1. TiVMoCo [F-43m]: r2SCAN unscreened plasma energy of the conduction electrons 3.22 eV, first (lowest) plasmon energy 10.57 eV, −Re(ε)/Im(ε) at a wavelength of 633 nm 0.00, α_s (opaque sample) 35 %, visible light transmittance of a 10 nm film 9 %, mean imaginary part of the interband dielectric function from 800 to 2500 nm 58
2. LaMgRu2Ge2 [No. 99]: r2SCAN unscreened plasma energy of the conduction electrons 2.87 eV, smallest principal value of unscreened ħω_p 2.50 eV, first (lowest) plasmon energy 0.63 eV, width Δ(ħω) of the transparency band above the plasmon 0.12 eV, α_s (opaque sample) 52 %, visible light transmittance of a 10 nm film 22 %
3. SrPb3 [Pm-3m]: r2SCAN unscreened plasma energy of the conduction electrons 4.36 eV, first (lowest) plasmon energy 11.82 eV, −Re(ε)/Im(ε) at a wavelength of 633 nm 1.8, α_s (opaque sample) 18 %, visible light transmittance of a 10 nm film 23 %, mean imaginary part of the interband dielectric function from 800 to 2500 nm 87
4. Ta4Ga2C [Pbam]: r2SCAN unscreened plasma energy of the conduction electrons 3.53 eV, smallest principal value of unscreened ħω_p 2.08 eV, first (lowest) plasmon energy 20.06 eV, α_s (opaque sample) 47 %, visible light transmittance of a 10 nm film 23 %, width of the photon-energy range with hyperbolic dispersion 0.00 eV